DFT results

orthorhombic Ge2Si3Sn(100) [Imm2], 8.0 Å film with H-terminated surfaces; GGA-PBE; ionization energy: 4.4 eV
rhombohedral BiInSe3 [R3m], 2D sheet, 3-layer slab; PBE+D3(BJ); mean distance to the nearest neighbour: 2.799 Å; height between the outermost atoms: 25.36 Å; mean spacing of the layers: 9.338 Å